Computed values

| formula | symmetry | case | method | remark | result |
|---|---|---|---|---|---|
| ordered PtCd₀.₅Zn₀.₅ | - | (110) slab, about 8 Å thick, with In for the outermost Cd | DFT (LDA) | - | D(E) averaged from about 0.2 eV below to about 0.2 eV above EF 0.484 states/eV per atom |
| monoclinic AgAl₃(010) surface | C2/m, no. 12 | 7.4 Å film | PBE+D3(BJ) | - | D(E) averaged from about 0.2 eV below to about 0.2 eV above EF 0.418 states/eV per atom |
| tetragonal ordered RuGe₀.₅Si₀.₅(110) surface | P4/mmm, no. 123 | 6.3 Å film | DFT (r2SCAN) | - | D(E) averaged from about 0.2 eV below to about 0.2 eV above EF 0.501 states/eV per atom |
| hexagonal PdNi(112̄0) surface | P6̄m2, no. 187 | 4.1 Å film | DFT-PBE | doubtful | D(E) averaged from about 0.2 eV below to about 0.2 eV above EF 1.696 states/eV per atom |
| trigonal ordered Sn₀.₂₅Si₀.₂₅Ge₀.₅ | P3m1, no. 156 | - | DFT (LDA) | - | D(E) averaged from about 0.2 eV below to about 0.2 eV above EF 0.092 states/eV per atom |
| tetragonal AgO(101) surface | P4₂/mmc, no. 131 | 11.1 Å film | DFT-PBEsol | - | D(E) averaged from about 0.2 eV below to about 0.2 eV above EF 0.492 states/eV per atom |
| rhombohedral ZnSnSb₂ | R3m, no. 160 | - | DFT (LDA) | - | D(E) averaged from about 0.2 eV below to about 0.2 eV above EF 0.120 states/eV per atom |
| TaN | - | (101̄0) slab, about 7 Å thick | r²SCAN+SOC | - | D(E) averaged from about 0.2 eV below to about 0.2 eV above EF 0.362 states/eV per atom |
| Nb | Im-3m | (110) surface, 9.2 Å film | DFT-PBE | - | D(E) averaged from about 0.2 eV below to about 0.2 eV above EF 1.256 states/eV per atom |
| hexagonal CaNi₂Si(101̄0) surface | P6₃/mmc, no. 194 | 6.8 Å film | DFT-PBE | - | D(E) averaged from about 0.2 eV below to about 0.2 eV above EF 0.723 states/eV per atom |
| B2 ScCd(110) surface | Pm3̄m, no. 221 | 14.8 Å film | DFT-PBEsol | - | D(E) averaged from about 0.2 eV below to about 0.2 eV above EF 1.269 states/eV per atom |
| PdNiGe2 | Pmc21 | (010) surface, 18.0 Å film | optB88-vdW | - | D(E) averaged from about 0.2 eV below to about 0.2 eV above EF 0.403 states/eV per atom |
| Ni2Au3Al3 | P4mm | - | DFT (r2SCAN) | - | D(E) averaged from about 0.2 eV below to about 0.2 eV above EF 0.351 states/eV per atom |
| tetragonal NiAgCu₂(100) surface | I4̄m2, no. 119 | 7.4 Å film | DFT (LDA) | - | D(E) averaged from about 0.2 eV below to about 0.2 eV above EF 0.633 states/eV per atom |
| rhombohedral Zr₂CN(112̄0) surface | R3̄m, no. 166 | 9.8 Å film | DFT-PBE | - | D(E) averaged from about 0.2 eV below to about 0.2 eV above EF 0.395 states/eV per atom |
| hexagonal LiHg₃ | P6₃/mmc, no. 194 | - | DFT-PBEsol | - | D(E) averaged from about 0.2 eV below to about 0.2 eV above EF 0.282 states/eV per atom |
| orthorhombic Cu₂GeSe₃(010) surface | Imm2, no. 44 | 5.9 Å film | DFT (LDA) | - | D(E) averaged from about 0.2 eV below to about 0.2 eV above EF 0.268 states/eV per atom |
| Cu3Au-type Au₃Li(111) surface | - | 6.9 Å film | PW91 | doubtful | D(E) averaged from about 0.2 eV below to about 0.2 eV above EF 0.415 states/eV per atom |
| TaWO4 | Cmmm | (010) surface, 3.6 Å film | DFT-PBE | doubtful | D(E) averaged from about 0.2 eV below to about 0.2 eV above EF 0.479 states/eV per atom |
| tetragonal WSi₂(110) surface | I4/mmm, no. 139 | 11.3 Å film | DFT-PBEsol | - | D(E) averaged from about 0.2 eV below to about 0.2 eV above EF 0.458 states/eV per atom |
| layered LiTiO₂(112̄0) surface | - | 7.2 Å film | DFT-PBEsol | - | D(E) averaged from about 0.2 eV below to about 0.2 eV above EF 0.259 states/eV per atom |
| tetragonal Nb₃Au₂(001) surface | I4/mmm, no. 139 | 15.1 Å film | DFT-PBEsol | doubtful: the k-mesh, or the interpolation on it, may be too coarse | D(E) averaged from about 0.2 eV below to about 0.2 eV above EF 0.784 states/eV per atom |
| rocksalt CdSe(110) surface | - | 8.0 Å film | DFT-PBEsol | - | D(E) averaged from about 0.2 eV below to about 0.2 eV above EF 0.077 states/eV per atom |
| monoclinic MnFeGaAs(001) surface | P2₁, no. 4 | 4.7 Å film | DFT-PBEsol | - | D(E) averaged from about 0.2 eV below to about 0.2 eV above EF 0.567 states/eV per atom; spin polarization ratio near the Fermi energy -33.08 %; maximum local spin moment 2.810 μ_B |